Computed values

crystal  system  method  remark  result
O-covered Al(110) at a coverage of 4.4 O atoms/nm², starting from the clean surface  cell area 0.90 nm²  r2SCAN+rVV10  a rebuilt layer, which a real surface needn't reach; from a provisional projection  mean O-Al ICOHP (added O bonded to 3 Al) -5.16 eV; mean O-Al bond order ICOBI (added O bonded to 3 Al) 0.51
O-covered NiAl(110) at a coverage of 26.0 O atoms/nm², starting from the clean surface  cell area 0.92 nm²  r2SCAN+rVV10  a rebuilt layer, which a real surface needn't reach; from a provisional projection  mean O-Al ICOHP (added O bonded to 3 Al, with at least one of those over 0.6 Å above it) -5.64 eV; mean O-Al bond order ICOBI (added O bonded to 3 Al, with at least one of those over 0.6 Å above it) 0.52
O-covered RuAl(110) at a coverage of 12.0 O atoms/nm², starting from the clean surface  cell area 1.00 nm²  r2SCAN+rVV10  a rebuilt layer, which a real surface needn't reach; from a provisional projection; r2SCAN+rVV10's magnetism here may be an artefact; this coverage is unstable against its neighbours, or a lower structure was missed  mean O-Al ICOHP (added O bonded to 2 Al and 1 Ru) -6.79 eV; mean O-Al bond order ICOBI (added O bonded to 2 Al and 1 Ru) 0.67; mean O-Ru ICOHP (added O bonded to 2 Al and 1 Ru) -1.57 eV; mean O-Ru bond order ICOBI (added O bonded to 2 Al and 1 Ru) 0.25